Calculated properties

SiO2(101) (α-cristobalite, 4.9 single silanols/nm²), band of the symmetric C-H stretch of CH3 bonded to C (one mode per cell) at the reacting site after the step O-H* + Ru(EtCp)(dmpd) → O-Ru(EtCp)* + Hdmpd (dmpd = 2,4-dimethylpentadienyl), 1.6 nm² cell by rev-vdW-DF2 (remark: such values missed their lab check in r2SCAN+rVV10; the product may have lower forms) => wave number (harmonic) 2944 1/cm
amorphous Si3N4 at surface coverages of 4.3 nm⁻² for NH2 and 4.3 nm⁻² for NH, band of the antisymmetric Si-N stretch of NH bonded to two Si (one mode per cell), 1.2 nm² cell by r²SCAN+rVV10 (remark: such values missed their lab check in r2SCAN+rVV10; one small patch, and a learned potential made the glass) => wave number (harmonic) 961 1/cm
Si0.5Ge0.5(100)-(2×1), with one H on each dimer atom, band of the Ge-H stretch of GeH bonded to Ge and two Si (one mode per cell) at the reacting site after the step Si-H* + HfCl4 → Si-HfCl3* + HCl, 1.2 nm² cell by rev-vdW-DF2 (remark: one random arrangement of the alloy; the product may have lower forms) => wave number (harmonic) 1998 1/cm
4H-SiC, silicon on the carbon site next to carbon on the silicon site, 4H polytype, charge 0, Cs symmetry, local vibrational mode: the 3rd highest of 4, in a phonon gap by r2SCAN (remark: its lab check passed, but had no case like this) => wave number within the harmonic approximation 707 1/cm, harmonic frequency with ¹³C substituted for ¹²C at the defect C atom 704 1/cm
diamond cubic Si, nitrogen at a substitutional site next to carbon at a substitutional site, charge 0, C3v symmetry, local vibrational mode: the highest of 2, 2-fold degenerate by r2SCAN => wave number within the harmonic approximation 733 1/cm, harmonic frequency calculated in the 64-atom host supercell with one k-point 731 1/cm, harmonic frequency with ¹³C substituted for ¹²C at the defect C atom 710 1/cm
(110)-oriented germanium with hydrogen surface termination outside the reaction site, band of the antisymmetric Si-H stretch of SiH3 bonded to Ge (one mode per cell) at the reacting site before the step SiH3* → SiH* + H2(g) (at two bonded surface atoms (Ge-SiH3 and Ge-H)), 1.4 nm² cell by rev-vdW-DF2 => wave number (harmonic) 2139 1/cm
hydroxylated α-Al2O3(0001), with 15.3 bridging OH per nm², gain peak (mostly the O-H stretch of hydrogen-bonded OH bonded to two Al and Hf; the higher in wavenumber of 2 such) in the infrared difference spectrum (after less before, reacting groups only, field normal to the surface, 20 cm-1 line width) of the step O-HfCl3* + H2O → O-HfCl2(OH)* + HCl (earlier: HfCl4 binds at O-H and loses Cl as HCl), 1.4 nm² cell by r²SCAN+rVV10 (remark: such values missed their lab check in r2SCAN+rVV10; the product may have lower forms) => wave number (harmonic) 3431 1/cm
gaseous Ru(O)H⁺, triplet, cation of: hydridooxoruthenium by ωB97X-D3(BJ) (remark: a ground state's spin is unsure) => harmonic frequency ω_1 (of 3 modes, lowest first) 653 1/cm, harmonic frequency ω_2 (of 3 modes, lowest first) 1095 1/cm, harmonic frequency ω_3 (of 3 modes, lowest first) 2158 1/cm
β-Ga2O3, zinc replacing gallium next to carbon replacing oxygen, charge +3, at a 4-fold site of Ga and a 3-fold site of O, C1 symmetry, local vibrational mode: the highest of 3, mainly a stretch of O-C by PBEsol at r²SCAN's lattice (remark: its lab check passed, but had no case like this) => wave number within the harmonic approximation 1476 1/cm
TiN(111), with a full layer of O in the places of the next N, band of the symmetric Ti-O stretch of O bonded to three Ti (mixed with the motion of the slab's own bonds; the 2nd highest in wavenumber of 3 such; 11 modes per cell), 0.9 nm² cell by PBEsol (remark: such values missed their lab check in r2SCAN+rVV10; an idealized termination) => intensity-weighted ⟨ν̃_harm⟩ 535 1/cm
C (space group Fd-3m), interstitial C next to interstitial H, charge -1, Cs symmetry, local vibrational mode: the 7th highest of 7 found about its light atoms, mostly of atoms other than the defect's H and C by r2SCAN => wave number within the harmonic approximation 1395 1/cm
monoclinic InGaZnO4 (space group P2/m), hydrogen interstitial defect next to a missing gallium atom, Ga and Zn ordered in rows, charge -2, Cs symmetry, local vibrational mode: the 2nd highest of 3, a bend or wag of H across its bond to O by PBEsol at r²SCAN's lattice => wave number within the harmonic approximation 966 1/cm
zinc-blende CdTe (space group F-43m), interstitial H, charge +1, C3v symmetry, local vibrational mode: the 2nd highest of 2, a bend or wag of H across its bond to Te, 2-fold degenerate by RPBE at r²SCAN's lattice => harmonic frequency calculated in the 64-atom host supercell with one k-point 310 1/cm
MgO (space group Fm-3m), interstitial H, charge +1, C3v symmetry, local vibrational mode: the highest of 2, mainly a stretch of O-H by r2SCAN => wave number within the harmonic approximation 3454 1/cm, harmonic wavenumber with deuterium substituted for the hydrogen atom of the defect 2520 1/cm, harmonic wavenumber after ¹⁶O → ¹⁸O isotopic substitution of one oxygen atom 0.97 Å from the defect's hydrogen 3442 1/cm
CuAu-I ordered In0.5Ga0.5As, hydrogen interstitial defect, In and Ga in alternate (001) planes (the real alloy is mostly random), charge +1, Cs symmetry, local vibrational mode: the highest of 3, mainly a stretch of As-H by PBEsol at r²SCAN's lattice (remark: rough, as the stretch pulls hard on its neighbours) => harmonic frequency calculated in the 64-atom host supercell with one k-point 1918 1/cm
gaseous OBr2⁻, doublet, anion of: oxygen dibromide by ωB97X-D3(BJ) => harmonic frequency ω_1 (of 3 modes, lowest first) 91 1/cm, harmonic frequency ω_2 (of 3 modes, lowest first) 253 1/cm, harmonic frequency ω_3 (of 3 modes, lowest first) 668 1/cm
wurtzite GaN (space group P63mc), hydrogen interstitial defect next to arsenic replacing nitrogen, charge +1, Cs symmetry, local vibrational mode: the 2nd highest of 4, a bend or wag of H across its bond to N by HSE06 at r²SCAN's lattice => harmonic frequency calculated in the 72-atom host supercell with one k-point 1220 1/cm
monoclinic HfO2, nitrogen interstitial defect next to silicon replacing hafnium, charge +3, C1 symmetry, local vibrational mode: the highest of 4 by RPBE at r²SCAN's lattice (remark: its lab check passed, but had no case like this) => wave number within the harmonic approximation 1094 1/cm
bare Ru(0001), band of the antisymmetric deformation of CH3 bonded to Ru and Si (mixed with the antisymmetric deformation of CH3 bonded to Si; the higher in wavenumber of 2 such; 2 modes per cell) at the reacting site before the step Cl* + SiMe3* → SiMe3Cl (earlier: SiMe3Cl dissociates at its bond to Cl), 1.0 nm² cell by r²SCAN+rVV10 (remark: such values missed their lab check in r2SCAN+rVV10) => intensity-weighted ⟨ν̃_harm⟩ 1428 1/cm, harmonic frequency ω of the deuterated analog (D for H) 1034 1/cm
monoclinic ZrO2 (space group P21/c), hydrogen interstitial defect next to a hydrogen interstitial defect, charge 0, C1 symmetry, local vibrational mode: the 2nd highest of 4, a rattling of H2 mixed with its rotation, which is far from harmonic by HSE06 at r²SCAN's lattice => wave number within the harmonic approximation 1237 1/cm
2H-MoS2 (space group P63/mmc), interstitial H next to interstitial H, 2H polytype, at the measured lattice, charge 0, Ci symmetry, local vibrational mode: the 2nd highest of 4, mainly a rattling of the whole H2 molecule by PBEsol => wave number within the harmonic approximation 658 1/cm
wurtzite ZnO (space group P63mc), Cu on Zn's site next to F on O's site, charge +1, Cs symmetry, local vibrational mode: the highest of 2, in a phonon gap by PBEsol at r²SCAN's lattice (remark: its lab check passed, but had no case like this) => wave number within the harmonic approximation 284 1/cm
gaseous CoClBr, name: bromochlorocobalt by ωB97X-D3(BJ) => harmonic frequency ω_1 (of 4 modes, lowest first) 67 1/cm, harmonic frequency ω_2 (of 4 modes, lowest first) 68 1/cm, harmonic frequency ω_3 (of 4 modes, lowest first) 275 1/cm, harmonic frequency ω_4 (of 4 modes, lowest first) 477 1/cm
AlN(10-10) with all Al on-top sites singly occupied by NH2 and all N on-top sites by H, band of the scissor of NH2 bonded to Al and Hf (one mode per cell) at the reacting site after the step N-H* + Hf(NEtMe)4 → N-Hf(NEtMe)3* + HNEtMe, 0.9 nm² cell by rev-vdW-DF2 (remark: the product may have lower forms) => wave number (harmonic) 1540 1/cm